Calculated properties

pristine Ru(0001), reaction Hf(NEtMe)4 → Hf(NEtMe)3* + NEtMe* (Hf(NEtMe)4 = tetrakis(ethylmethylamido)hafnium) at a full inhibitor layer of acetylacetone (enol) (bound by Hacac → C5H7O2* + ½ H2; 2.5 per nm²), less one molecule per cell,, 1.57 nm² cell, gas at 10 Pa by transition-state theory on optB88-vdW//r²SCAN+rVV10 (remark: not checked against measurements; from a constrained structure, not a true saddle; other bonds change too; the product can fall back, so it assumes a further step that takes 1 s; with estimated vibrations) → log₁₀ of the net reaction rate per surface site (s⁻¹) at 150 °C, side reactions ignored -10.8, log₁₀ of the net reaction rate per surface site (s⁻¹) at 250 °C, side reactions ignored -12.5, log₁₀ of the net reaction rate per surface site (s⁻¹) at 350 °C, side reactions ignored -13.7
one Br atom replacing one Si atom 2.7 Å under the Si-terminated (011) face of IrSi, axes b < a < c by BEEF-vdW on rescaled rev-vdW-DF2 geometries (remark: the same calculation in rev-vdW-DF2 missed its lab check on pure metals; a whole plane shifted sideways, so it may depend on the slab's size; reference state: a whole plane shifted sideways, so it may depend on the slab's size) → E_segr from a like site at 4.5 Å depth to this site (negative if exothermic) 0.58 eV
near-interface Si dangling bond with three C back-bonds at SiO₂ on both polar faces of 4H-SiC, in model 3, 0.6 Å into the 4H-SiC from interface 1, the Si face, (0001), of 4H-SiC against SiO2, total charge +1, reaction: Si-H → bare Si + H in a nearby bond by r2SCAN (remark: one path at one site in one model; the bonds that change differ from those named; the same calculation in HSE06 missed its lab check) → back-reaction barrier, Eb,rev 0.97 eV
gaseous Ru(EtCp)(CO)2⁺, rearranged, cation of: dicarbonyl(ethylcyclopentadienyl)ruthenium by ωB97M-V//ωB97X-D3(BJ) → ground-state multiplicity 1
NiAl in Pm-3m, in shear on (112) along [-1-11], other stresses relaxed by PBEsol → true shear stress τ at γ = 1.4% 0.68 GPa, true shear stress τ at γ = 3.5% 1.56 GPa, true shear stress τ at γ = 7% 2.77 GPa, true shear stress τ at γ = 10.5% 3.77 GPa, true shear stress τ at γ = 14% 4.64 GPa, true shear stress τ at γ = 17.5% 5.39 GPa
O vacancy with added F near the amorphous SiO₂/amorphous InGaZnO₄ interface (model 2), 3.4 Å into the amorphous InGaZnO4 from interface 2 by HSE06 (remark: one site in one model; not checked against measurements) → Eb(F) at constant q = +1 (vs. free F atom, Eb > 0 means bound) 5.77 eV, fluorine binding energy (positive when bound, relative to the free atom) for EF at the bottom of the conduction band of amorphous InGaZnO₄ 5.20 eV
lithium in place of an ruthenium atom in amorphous Ru₅₀Ta₅₀, mean over sites by PBEsol on r²SCAN geometries (remark: not checked against measurements; a learned potential made the glass; only 2 sites gave a value) → energy of substitution with Li and Ru chemical potentials taken from the bulk elements 0.87 eV
the reaction CH3N(CH3)CHCH(CH3)O* → CH3N(CH2)CHCH(CH3)O* + H* on Si-terminated NiSi2(111) by harmonic transition-state theory on rev-vdW-DF2 (remark: this method missed its lab check on barriers; no saddle was found on the path) → log10 of the forward rate constant in s⁻¹ at 200 °C 5.1, log10 of the forward rate constant in s⁻¹ at 300 °C 6.5, log10 of the forward rate constant in s⁻¹ at 400 °C 7.5, log10 of the reverse rate coefficient in s⁻¹ per surface site at 300 °C, for unit coverages of the reacting species 4.1
near-interface Si vacancy in a pseudomorphic Si₀.₅Ge₀.₅/Si(001) heterostructure, 2.0 Å into the Si from interface 1, at a site bonded to 4 Si by HSE06 (remark: one site in one model; this method missed its lab check) → Fermi-contact term A_iso for Si-29, atom of highest spin density, q = -1 -387.0 MHz
Cu native-oxide surrogate, Cu₂O(100) with 5.6 bridging OH per square nanometer, reaction O-H* + Hf(NMe2)4 → O-Hf(NMe2)3* + HNMe2 (Hf(NMe2)4 = tetrakis(dimethylamido)hafnium) at a full inhibitor layer of 3-hexyne (bound by hexyne + H* → C6H11*; 2.8 per nm²), 1.43 nm² cell, gas at 10 Pa by transition-state theory on optB88-vdW//r²SCAN+rVV10 (remark: not checked against measurements; with estimated vibrations) → Arrhenius activation energy Ea with the adsorbed state as initial state, T = 250 °C 2.00 eV, log10 of the surface reaction rate constant relative to the adsorbed state, k in s⁻¹, T = 250 °C -9.4, log kb (base 10, backward reaction, s⁻¹) at 250 °C 13.0, lg of the reactive collision probability at the surface at 250 °C -22.1
Ta in No. 229, Mn–vacancy pair moving on the Ta sublattice, path: the lowest for long-range travel by r2SCAN (remark: the same calculation in PBEsol missed its lab check) → ΔP_min, lowest principal value of the transition-state elastic dipole tensor less the orientational average of the ground-state one (P > 0 for expansion) 5.6 eV, ΔP2 (ΔP1 ≤ ΔP2 ≤ ΔP3), principal values of the saddle-point elastic dipole minus the orientation-averaged ground-state dipole, positive = expansive 8.6 eV, largest eigenvalue of ΔPij = Pij(saddle) − ⟨Pij(ground state)⟩ averaged over orientations (positive for lattice expansion) 8.6 eV
gas-phase ion-pair formation e⁻ + C2F5CH=CH2 → C2F5⁻ + C2H3⁺ + e⁻, parent molecule: 3,3,4,4,4-pentafluoro-1-butene by B2GP-PLYP-D3(BJ)//ωB97X-D3(BJ) (remark: not checked against measurements) → reaction threshold energy from thermochemistry at 0 K 11.26 eV
tetragonal YC2 in I4/mmm, r2SCAN structure by PBEsol + Boltzmann transport with a constant mean free path (remark: the same calculation in r2SCAN missed its lab check) → ordinary RH at 295 K (H ∥ a, low-field limit, negative if electron-like) -3.60 ×10⁻¹⁰ m³/C, RH (ordinary, B → 0, B ∥ c, T = 295 K, negative if electron-like) -2.29 ×10⁻¹⁰ m³/C, directional mean of the ordinary Hall coefficient for ωcτ ≪ 1 at 295 K (RH < 0 for electrons) -3.16 ×10⁻¹⁰ m³/C
SiCl₂I₂ adsorbed on the (111) facet of CoSi₂ with Si as the terminating layer by optB88-vdW//rev-vdW-DF2 (remark: the same calculation in rev-vdW-DF2 missed its lab check) → adsorption energy E_ads (negative = bound) -0.70 eV, E_form using HCl, SiH₄, HI and H₂ gases as references -3.66 eV
pristine β-Si₃N₄(0001), N atom (bonded to 3 H, and to Si of the surface; donating 2 H bonds to N) of intact adsorbed NH3, coverage 0.67 per nm² by HSE06 ΔSCF on r²SCAN+rVV10 geometries (remark: its lab check passed, but had no case like this; the surface is metastable, as it has a lower form) → N 1s binding energy (referenced to the vacuum level of the adsorbate-free surface, calibrated to one measured line) 406.37 eV, N 1s BE shift from the substrate signal 3.71 eV
RuSb in No. 62, (111) top surface, current in that plane and perpendicular to [1-10], single crystal with fully diffuse surfaces by r²SCAN + a Boltzmann size-effect model (remark: not checked against measurements; its bulk resistivity comes from a calculation that missed its lab check) → 295 K resistivity of a square nanowire, 5 nm × 5 nm cross-section 96.8 μΩ·cm, 295 K resistivity of a square nanowire, 10 nm × 10 nm cross-section 81.9 μΩ·cm, 295 K resistivity of a square nanowire, 20 nm × 20 nm cross-section 74.8 μΩ·cm
fluorinated monoclinic HfO2(001), with 7.6 bridging F per nm², surface F atom (bonded to 2 Hf; 0.6 Å below the surface's top heavy atom; one of 4 alike) by r²SCAN ΔSCF on r²SCAN+rVV10 geometries (remark: its lab check passed, but had no case like this; one of several forms of this termination; the surface is metastable, as it has a lower form) → F 1s ionization potential (IP, relative to vacuum, aligned to one experimental line) 691.46 eV
bare AlN(10-10), etch step *NH + HCl(g) → Cl (on 1 Al) + *NH-H (HCl splitting its H-Cl bond; once the site has reacted with 1 HCl), 0.93 nm² cell by rev-vdW-DF2//r²SCAN+rVV10 (remark: not checked against measurements) → activation energy from the adsorbed state 0.24 eV, E(TS) − E(separated reactants) -0.30 eV, back-reaction barrier 1.81 eV
Ni₂SbTe₂ in No. 194, r2SCAN structure by HSE06 (remark: without dispersion, so weakly bound layers or chains may lie too far apart) → product of bulk resistivity and electron mean free path for current along a, with constant mean free path 16.5 ×10⁻¹⁶ Ω m², (ρ₀λ)_c, constant mean free path 79.1 ×10⁻¹⁶ Ω m², ρ·λ (constant-MFP model, with ρ taken as 3/Tr σ) 22.4 ×10⁻¹⁶ Ω m²
Hf₀.₅Zr₀.₅O₂:(Ta,N) in the polar Pca2₁ phase, 6.25% cation-site Ta and 3.12% anion-site N, stress-free, one quasi-random Hf15Zr15Ta2O62N2 cell, single domain, axis 1 the long one and 3 along the polarization as counted from fluorite by r²SCAN+rVV10 (remark: not checked against measurements) → piezoelectric tensor component d33 -1.9 pm/V, piezoelectric tensor component d31 -3.1 pm/V, piezoelectric tensor component d32 -2.3 pm/V, piezoelectric tensor component d15 -3.3 pm/V, piezoelectric tensor component d24 7.6 pm/V, d33,f with in-plane substrate clamping, along c -3.54 pm/V
scandium-doped Hf₀.₅Zr₀.₅O₂ in the polar Pca2_1 phase, Sc on 6.25% of cation sites with compensating V_O on 1.56% of O sites, clamped to the polar phase's (111) plane at +1% biaxial strain, in its own lowest orientation, one quasi-random Hf15Zr15Sc2O63 cell by LDA (remark: not checked against measurements) → energy relative to the polar orthorhombic Pca2_1 film 0.0 meV per formula unit
amorphous oxide of In and Zn in the atomic ratio 1:5, In atom (bonded to 5 O; 3.84 Å from the defect) at an O vacancy holding one H (charge +1; as H on metal; the missing O was bonded to 1 In and 3 Zn; nearest metals Zn at 1.9 Å, Zn at 2.0 Å, In at 2.4 Å, Zn at 2.8 Å and Zn at 3.1 Å) by r2SCAN (remark: such values missed their lab check, which had only other elements; a learned potential made the glass) → ¹¹⁵In quadrupole coupling C_Q (eQV_zz/h) 242 MHz, ηQ 0.59
Ni/Si-terminated NiSi(111) with adsorbed CH₃C(CH₂)OH by r²SCAN+rVV10//rev-vdW-DF2 (remark: the same calculation in rev-vdW-DF2 missed its lab check) → adsorption energy E_ads (negative = bound) -2.09 eV, formation energy w.r.t. CH₄(g) + H₂O(g) + H₂(g) 1.64 eV
amorphous InGaZnO4 (cooled at 270 K/ps), Ga atom (with a share of the trapped electrons; neighbours O at 1.84, 1.97 and 1.98 Å; nearest metal In at 2.93 Å; 1.61 Å from the defect) at an O vacancy (charge 0; the missing O was bonded to 1 In, 1 Ga and 1 Zn; nearest metals Ga at 1.6 Å, In at 2.4 Å, Zn at 2.5 Å, Zn at 2.8 Å and In at 3.0 Å) by r2SCAN (remark: a learned potential made the glass; it may ionize in a larger cell) → gain ΔNs in sphere-integrated s-state occupation, referenced to the same atom in the defect-free system 0.12
gaseous PCl2Br, name: bromodichlorophosphine by ωB97M-V//ωB97X-D3(BJ) (remark: not checked against measurements) → adiabatic ionization potential 9.63 eV, adiabatic EA 1.43 eV, E(neutral) − E(anion) at the anion's equilibrium geometry 3.75 eV
ring-to-chain isomerization of adsorbed C6 on Ir(211), chain-C6: a chain of bare carbon atoms, ring-C6: a ring of bare carbon atoms by r²SCAN+rVV10//rev-vdW-DF2 (remark: the same calculation in rev-vdW-DF2 missed its lab check) → activation energy from the adsorbed reactant 0.85 eV
Ta vacancy on Al/Ta-terminated D022 Al3Ta(112), ideal cut by RPBE (remark: not checked against measurements; uses lower magnetic states in which it wasn't relaxed) → E_f^eff at 300 °C (relative to stoichiometric bulk) 0.22 eV
corundum (Al₂O₃), vacancy on the Al sublattice (VAl), charge +1, spin 1, about C1 symmetry, nucleus: Al with 6 O at 1.84 to 2.01 Å, 1.87 Å from the atom with the most spin, mean of 2 alike by DD-PBE0 on HSE06 geometries (remark: the state is in doubt; the isotropic part lacks core polarization) → ²⁷Al isotropic hyperfine coupling constant -10.1 MHz, axial hyperfine coupling constant b of ²⁷Al with A∥ = a + 2b 0.68 MHz
In-doped Ge (Fd-3m, 3.4×10²⁰ cm⁻³, 0.781 at.% substitutional In), periodic array of neutral dopants, at the undoped r2SCAN lattice by r2SCAN (remark: not checked against measurements) → calculated ΔEg from dopant-induced strain only -0.013 eV
Ru in place of one N atom in the top plane of the N-terminated ε-TaN(10-11) surface by BEEF-vdW on rescaled rev-vdW-DF2 geometries (remark: the same calculation in rev-vdW-DF2 missed its lab check on pure metals) → substitution energy (Ru taken from solid Ru, N returned to gaseous NH3 minus 3/2 H2) 1.99 eV, E_segr from a like site at 4.8 Å depth to this site (negative if exothermic) -4.57 eV
fluorinated monoclinic HfO2(-111), with 18.3 F per nm², reaction Hf(NMe2)2* + F* + HNMe2(g) → Hf(NMe2)3* + HF(g) at a top Hf atom (originally bonded to already come out onto the surface, 6.3 Å from its site, and has 6 F), in a rebuilt form of the surface, 1.31 nm² cell by HSE06-D3(BJ)//r²SCAN+rVV10 (remark: not checked against measurements; the surface has many rebuilt forms, and lower ones may exist; the surface is metastable, as it has a lower form) → reaction energy of the ligand's uptake 0.96 eV
amorphous oxide of Ga and Zn in the atomic ratio 1:1, O atom (bonded to 3 Ga at 1.86 to 1.89 Å), defect-free, quenched sample 1 by LAK on r²SCAN geometries (remark: such values missed their lab check; a learned potential made the glass) → ¹⁷O quadrupolar coupling constant C_Q 4.97 MHz